{"formula": "corundum (Al₂O₃)", "case": "Mo replacing Al (Mo_Al), charge 0, spin 3/2, about C3 symmetry, nucleus: Al with 6 O at 1.85 to 2.00 Å, 3.53 Å from the atom with the most spin, mean of 3 alike", "xc": "PBEsol on HSE06 geometries", "e²qQ/h of ²⁷Al [MHz]": -4.09, "net unpaired spin inside the atomic Voronoi polyhedron [electrons]": 0.006}
{"formula": "wurtzite AlN", "sg": "P6₃mc", "case": "O replacing N complexed with O replacing N (O_N–O_N), charge -1, spin 1/2, about C1 symmetry, nucleus: Al with 1 O at 1.91 Å and 3 N at 1.93 to 1.98 Å, with the most spin", "xc": "PBEsol on HSE06 geometries", "remark": "this charge is never the stable one", "e²qQ/h of ²⁷Al [MHz]": -2.57, "net unpaired spin inside the atomic Voronoi polyhedron [electrons]": 0.153}